* As vacancy near the heterointerface of Al0.25Ga0.75As grown pseudomorphically on GaAs(001), 9.2 Å into the GaAs from interface 1, at a site bonded to 4 Ga: DFT-HSE06 (remark: one site in one model; one charge is only metastable; this method missed its lab check) E(+3/+1) − EV, with EV of GaAs -0.07 eV, CTL (+3/+1) depth below the GaAs CBM 1.32 eV, E(+3/+1) − EV, with EV of Al0.25Ga0.75As 0.07 eV, CTL (+3/+1) depth below the Al0.25Ga0.75As CBM 1.50 eV, E(+2/+1) − EV, with EV of GaAs -0.23 eV, CTL (+2/+1) depth below the GaAs CBM 1.47 eV
* unsaturated Si bond (back bonds to two Si and one O) near SiO2/Si(001), model 3, 0.7 Å into the Si from interface 2, total charge 0, reaction: Si• + H2O → Si-OH + H: RPBE (remark: one path at one site in one model; the bonds that change differ from those named; the released atom ends up bonded, not free; only one step of a longer route, starting from an intermediate; not checked against measurements) barrier height for the reverse reaction 0.80 eV